Computed values

compound & space group & case & theory & remark & E$_{surf}$ [J/m²] \\
\hline
(0 0 1) tetragonal InNi$_{6}$Ca$_{2}$ surface & I4$_{1}$/amd, tetragonal & - & DFT-r2SCAN & - & 1.2 \\
(01$\bar{1}$2) rhombohedral MgH$_{2}$F$_{4}$ surface & R$\bar{3}$, rhombohedral & - & r²SCAN+rVV10 & - & 0.5 \\
CdI2 & P21/c & (110) surface & r²SCAN+rVV10 & perhaps lowered by a distortion & 0.1 \\
Ir2ZnB2 & I4/mmm & (101) surface & DFT-PBE & - & 1.9 \\
(0 1 0) orthorhombic ThCaSi$_{3}$ surface & Cmcm, orthorhombic & - & r²SCAN+rVV10 & - & 0.7 \\
LiBaRh4 & P-6m2 & (21-30) surface & DFT-r2SCAN & - & 1.1 \\
(1 0 0) cubic Zr$_{3}$Sc surface & Pm$\bar{3}$m, cubic & - & DFT-PBE & - & 1.4 \\
(10$\bar{1}$0) hexagonal Be$_{3}$BaO$_{4}$ surface & P$\bar{6}$2c, hexagonal & - & r²SCAN+rVV10 & - & 1.4 \\
(1 0 0) cubic ordered Zr$_{0.75}$Ti$_{0.25}$As surface & Pm$\bar{3}$m, cubic & - & r²SCAN+rVV10 & - & 0.8 \\
LuGa3 & Pm-3m & (111) surface & DFT-PBE & - & 0.8 \\
(0 0 1) tetragonal AlKSi surface & P4/nmm, tetragonal & - & DFT-PBE & - & 0.1 \\
IrBe & Pm-3m & (211) surface & DFT-r2SCAN & - & 3.0 \\
(0001) C40 CrSi$_{2}$ surface & P6$_{2}$22, hexagonal & ISPIN = 1 & DFT-r2SCAN & - & 2.0 \\
(1 1 0) tetragonal MgNa$_{2}$F$_{4}$ surface & I4/mmm, tetragonal & - & DFT-r2SCAN & perhaps lowered by a distortion & 0.5 \\
LaCuSi & P63/mmc & (10-13) surface & DFT-r2SCAN & - & 1.3 \\
(1 0 0) tetragonal Pd$_{6}$P surface & I4/mmm, tetragonal & - & DFT-r2SCAN & - & 1.6 \\
(2 0 1) tetragonal MgYb$_{2}$Si$_{2}$ surface & P4/mbm, tetragonal & - & r²SCAN+rVV10 & - & 1.3 \\
(0001) hexagonal AuPt$_{2}$Cs surface & P6$_{3}$/mmc, hexagonal & - & DFT-r2SCAN & - & 0.4 \\
(10$\bar{1}$2) hexagonal GaCuZr surface & P6$_{3}$/mmc, hexagonal & - & DFT-r2SCAN & - & 1.6 \\
(0 1 0) orthorhombic AuPdBa$_{2}$ surface & Pmn2$_{1}$, orthorhombic & - & DFT-r2SCAN & - & 0.6 \\
(0001) rhombohedral Pa$_{3}$O$_{6}$Cl surface & R$\bar{3}$m, rhombohedral & - & DFT-PBE & - & 0.3 \\
(1 0 1) tetragonal IrDySi$_{3}$ surface & I4mm, tetragonal & - & DFT-r2SCAN & - & 1.4 \\
(10$\bar{1}$1) rhombohedral CuBa$_{2}$O$_{2}$I surface & R$\bar{3}$m, rhombohedral & - & r²SCAN+rVV10 & - & 0.6 \\
RbSiN2H & Cmce & (010) facet & r²SCAN+rVV10 & - & 0.3 \\
Nb3Ru2CuSn3 & Imm2 & (141) surface & DFT-r2SCAN & may be polar & 2.0 \\
(10$\bar{1}$0) trigonal Al$_{3}$BPN$_{3}$ surface & P3m1, trigonal & - & DFT-r2SCAN & may be polar & 2.4 \\
(0 1 0) beta-PtO$_{2}$ surface & Pnnm, orthorhombic & - & DFT-r2SCAN & - & 2.0 \\
γ''-NbNi3 & I4/mmm & (001) surface, no spin & r²SCAN+rVV10 & - & 2.9 \\
(3 3 1) cubic GaZrPd$_{2}$ surface & Fm$\bar{3}$m, cubic & - & DFT-r2SCAN & - & 1.6 \\
(1 0 0) cubic NiThSb surface & F$\bar{4}$3m, cubic & ISPIN = 1 & DFT-r2SCAN & - & 1.0 \\
(0 0 1) tetragonal IrPrGe surface & P4/nmm, tetragonal & - & DFT-r2SCAN & - & 0.5 \\
(1 1 1) cubic Pd$_{4}$SrRb surface & F$\bar{4}$3m, cubic & alternative slab cut & DFT (LDA) & - & 1.0 \\